HSE06@PBE gives the Ge<sub>3</sub>Si(11-20) surface (R3m) (H-terminated 10.0 Å slab) an IP of 4.8 eV. r²SCAN predicts that substitutional Pt on the Ni site (Pt<sub>Ni</sub>) in Ni<sub>2</sub>B (I4/mcm) (1 of 16 replaced) has a density of electronic states g(E) within roughly 0.4 eV on either side of the Fermi level of 0.608 states/eV per atom. PBEsol gives Si<sub>7</sub>P (R-3m) (close dopant pair) a d<sub>min</sub>(P–P) of 2.619 Å. HSE06@PBE predicts that the (11-20) surface of TlYS2 (R-3m) (7.9 Å film) has an electron affinity χ of 2.7 eV.